Calculated properties

DFT (PBE) gives Ge3Sn4Si (Cm) a ρ_calc of 4.792 g/cm^3, an average distance from each atom to its closest neighbor of 2.609 Å, a unit cell dimension a of 10.96 Å, a unit cell dimension b of 4.361 Å, a cell parameter along the c axis of 10.45 Å and a β (conventional cell) of 90.09 degrees. HSE06@PBE predicts that a (1 1 0)-oriented surface of zinc-blende CdTe (11.7 Å thin film) has a conduction band minimum below the vacuum level of 3.8 eV. Measurements on CdTe (F-43m) find an electron affinity of 4.28 eV (p-type). DFT-LDA gives a (11-20)-oriented surface of β-CuCl (5.6 Å thin film) an ionization potential of 5.6 eV. DFT (PBEsol) gives the (10-10) surface of 2H-SiC (P63mc) (8.0 Å film, hydrogen-capped) a film thickness t between the outermost non-hydrogen atom centers of 6.185 Å and a shortest distance between non-H atoms of 1.876 Å. HSE03 predicts that orthorhombic ordered Cd0.5Hg0.5ZnPBr0.75Cl0.25 (Fmm2, No. 42) has a calculated bandgap of 2.0 eV. r2SCAN+rVV10 gives a sheet of Bi2Sb2SeTe5 (C2/m) (1 layer) a calculated bandgap of 0.9 eV. DFT (PBEsol) predicts that a (10-11)-oriented surface of rhombohedral Ag (R-3m, No. 166) (7.4 Å thin film) has an average DOS within approximately ±0.2 eV of the Fermi level of 0.284 states/eV per atom. HSEsol predicts that triclinic Hg2ZnTe3 (P1, No. 1) has a calculated largest energy gap near the Fermi level of 0.432 eV and a calculated HOMO-LUMO energy gap ΔEHL of 0.432 eV.